{"formula": "amorphous Ga2O3 (a-Ga2O3)", "case": "O atom (bonded to 3 Ga; 3.68 Å from the defect) (the higher in coupling of 2 such) at an O vacancy (charge 0; the missing O was bonded to 4 Ga; nearest metals Ga at 2.0 Å, Ga at 2.1 Å, Ga at 2.3 Å, Ga at 2.3 Å and Ga at 3.1 Å)", "xc": "LAK on r2SCAN geometries", "remark": "such values missed their lab check; a learned potential made the glass", "¹⁷O QCC (C_Q) [MHz]": 5.16}
{"formula": "hafnium in place of an nickel atom in amorphous Ni50Zr50", "case": "mean over sites", "xc": "RPBE on r2SCAN geometries", "remark": "not checked against measurements; a learned potential made the glass; only 1 site gave a value; sites were chosen for an easy hop of the host's atom", "migration barrier into a neighboring Ni vacancy [eV]": 0.08}
{"formula": "single Bi atom adsorbed on monolayer 1T-PtSe2", "xc": "rev-vdW-DF2", "remark": "the same calculation in r2SCAN+rVV10 missed its lab check on metal adatoms", "E_ads (vs. isolated atom, negative = bound) [eV]": -0.850}
{"formula": "Se-substituted tetragonal Hf0.5Zr0.5O2 (P42/nmc) with Se on 1.56% of the anion sites", "case": "stress-free, one quasi-random Hf16Zr16O63Se cell", "xc": "DFT-LDA", "remark": "the same calculation in r2SCAN+rVV10 missed its lab check; the tetragonal cell is distorted, and is tetragonal only on average", "orientationally averaged static dielectric constant, clamped cell": 43.6, "lowest principal static κ at fixed strain": 20.6, "median principal value of the static relative permittivity tensor, constant strain": 45.7, "greatest principal value of the static relative permittivity tensor at zero strain change": 64.6}
{"formula": "Mg_S defect in a free-standing 2H-MoS2 monolayer", "xc": "rev-vdW-DF2", "remark": "not checked against measurements", "formation energy of the neutral defect, with Mg from its hcp phase and S from its α phase [eV]": 2.78}
{"formula": "breaking of the Sc-N bond in a cluster model of ScN, ScF2(H2O)-NHSc(OH)2(H2O), on reaction with HF2⁻ in the aqueous phase", "case": "3 further explicit waters, etchant at 1 mol/L, a path on which the metal first binds the new group", "xc": "r2SCAN-D4/SMD//B3LYP-D4", "remark": "this method missed its lab check; includes the metal's uptake of water; the metal may hold too few waters; forms with a further bridge, which can be much lower, were left out", "Gibbs free energy of the product complex relative to the separated reactants at 25 °C [kJ mol⁻¹]": -206.8}
{"formula": "wet-etch step in which H3PO4 in water breaks the Ti-O bond of the TiO2 cluster model TiF3-OTi(OH)3", "case": "3 further explicit waters, etchant at 1 mol/L, a path on which the metal first binds the new group", "xc": "LC-ωPBE-D3(BJ)/SMD//B3LYP-D4", "remark": "this method missed its lab check; the metal has fewer neighbors than in many solids, so may react far more easily than its film; the metal may hold too few waters; ωB97M-V's barriers on metals are below measured ones; forms with a further bridge, which can be much lower, were left out", "Gibbs energy of activation at 25 °C taken as the largest increase from the reactants or any preceding minimum [kJ mol⁻¹]": 49.0, "log10 of the pseudo-first-order Eyring rate constant per bond in s⁻¹ at 25 °C and 1 mol/L etchant": 4.2}
{"formula": "the gas-phase protolysis TiCl3F + HCl → TiCl4 + HF", "xc": "transition-state theory with Eckart tunneling on ωB97M-V//ωB97X-D3(BJ)", "remark": "this method missed its lab check on rates", "log₁₀ of the second-order rate constant (cm³ molecule⁻¹ s⁻¹) in the infinite-pressure limit at 100 °C": -22.2, "log₁₀ of the second-order rate constant (cm³ molecule⁻¹ s⁻¹) in the infinite-pressure limit at 200 °C": -20.3, "log₁₀ of the second-order rate constant (cm³ molecule⁻¹ s⁻¹) in the infinite-pressure limit at 300 °C": -19.1, "log₁₀ of the second-order rate constant (cm³ molecule⁻¹ s⁻¹) in the infinite-pressure limit at 400 °C": -18.1}
{"formula": "aqueous cleavage of the Si-Si bond of SiH-Si at a corner of a ten-atom cage cut from silicon and capped with H, as on a (111) face (a cluster model of silicon) by HF with H3O⁺", "case": "3 further explicit waters, etchant at 1 mol/L, its parts already together, direct path with no adduct", "xc": "ωB97M-V/SMD//B3LYP-D4", "remark": "this method missed its lab check", "free energy of the pre-reaction complex with respect to the isolated reactants at 25 °C [kJ mol⁻¹]": 31.8, "activation free energy with respect to the isolated reactants at 25 °C (Si–Si scission with Si–F formation and 3 H transfers) [kJ mol⁻¹]": 153.7, "Gibbs free energy of the product complex relative to the separated reactants at 25 °C [kJ mol⁻¹]": -30.1}
{"formula": "amorphous InZnO_x (In/Zn = 2/1)", "case": "O atom (bonded to 1 In and 3 Zn at 1.92 to 2.10 Å), defect-free, quenched sample 3", "xc": "HSE06 on r2SCAN geometries", "remark": "such values missed their lab check; a learned potential made the glass", "¹⁷O QCC (C_Q) [MHz]": 2.59}
{"formula": "amorphous InGaO_x (In/Ga = 1/5)", "case": "O atom (bonded to 1 In and 2 Ga; 1.72 Å from the defect) at an O vacancy (charge +2; the missing O was bonded to 2 In and 2 Ga; nearest metals Ga at 1.7 Å, Ga at 2.2 Å, In at 2.5 Å, In at 2.9 Å and Ga at 3.1 Å)", "xc": "r²SCAN", "remark": "such values missed their lab check; a learned potential made the glass; includes a lasting rearrangement of the glass", "¹⁷O QCC (C_Q) [MHz]": 4.52, "ηQ": 0.45}
{"formula": "AlN(10-10), with one F on each top Al and one H on each top N", "case": "Cl atom (bonded to Al of the surface; accepting an H bond from N) of reacted BCl3 (split into BCl2F (with F from the slab, with no bond to the surface) and Cl (on Al)), coverage 1.08 per nm²", "xc": "PBEsol ΔSCF on r2SCAN+rVV10 geometries", "remark": "its lab check passed, but had no case like this; other products may be lower", "BE(Cl 2p3/2) relative to E_vac of the surface prior to adsorption (single-line experimental calibration) [eV]": 205.07}